DFT results

Task: estimate the SevenNet-0 (machine-learned potential) result for Ta2AsPO10 (P-4m2).
Answer: elastic Debye temperature 457.9 K

Q: What does PBEsol give for In5 N1 P4 (I4̄)?
A: The elastic Debye temperature is 302.5 K.

Task: estimate the r2SCAN result for Cl6 Fr1 Pt1 (R3̄m).
Answer: elastic Debye temperature 91.12 K

Q: What does PBEsol give for Al2 In1 P2 Sb1 (P3m1)?
A: The elastic Debye temperature is 291.8 K.

Task: estimate the SG4 result for Ba2 Bi1 I1 (R3̄m).
Answer: elastic Debye temperature 133.6 K

Task: estimate the PET-OMAD-S (machine-learned potential) result for Al1 As4 B1 Ga1 In1 (Pm).
Answer: elastic Debye temperature 320.2 K

Task: estimate the PET-OMat-S (machine-learned potential) result for Ti2NiAl9 (P-1).
Answer: elastic Debye temperature 480.7 K

Q: What does PBEsol give for C1 Ge3 (R3̄m)?
A: The elastic Debye temperature is 411.6 K.

Q: What does PBEsol give for Hf2ZrPd3Zn6 (Imm2)?
A: The elastic Debye temperature is 224.5 K.

Task: estimate the PBEsol result for Be2 Cd2 S1 Se3 (P3m1).
Answer: elastic Debye temperature 258.6 K

Q: What does PBEsol give for Al1 Mg2 Sn1 (I4/mmm)?
A: The elastic Debye temperature is 275.5 K.

Task: estimate the PET-OMat-S+D3(BJ) (machine-learned potential) result for Nb1 O6 Sb1 Sr1 (P312).
Answer: elastic Debye temperature 387.0 K